The reaction SiH2Cl2(g) → SiHCl2* + H* (dissociative adsorption; SiHCl2 goes to the Ge atom and H to the Ga atom) at the two atoms of one dimer (bare Ge and bare Ga) on adsorbate-free Ge(001)-(2×1) (lateral cell area of 2.56 nm²) was studied in r²SCAN+rVV10, where its new Si-Ge bond length in the product equals 2.37 Å and its new H-Ga bond length in the product equals 1.55 Å. Within r²SCAN+rVV10, the reaction GeH3SiH3(g) + H* → SiH3* + GeH4(g) (exchange with a surface group; the two bonds swap partners) at a surface Ge atom on H-covered Ge(111) (1.25 nm² cell) is found to have a new Si-Ge bond length in the product of 2.39 Å.